Formula; Case; Functional; Remark; log10[uptake rate on Ru(0001) / uptake rate on SiOCH] at 150 °C
bare Ru(0001) versus methylated amorphous SiO2 (SiOCH model) with 2.8 Si-CH3 per nm² and 1.4 OH per nm²; "initial uptake of tricarbonyl(trimethylenemethane)ruthenium after the inhibitor trimethylamine (100 Pa; a full layer wherever it stays), precursor pressure of 10 Pa"; transition-state theory on optB88-vdW//r2SCAN+rVV10 (no better than guessing on published processes); "r2SCAN+rVV10 missed its lab check on sticking probabilities; first steps on ideal surfaces, not a film's selectivity; one patch of a glass that a learned potential made; the slab may have a lower form; this approach missed its lab check on selectivity; uptake on Ru(0001) is rough; uptake on SiOCH may be too low"; -5.1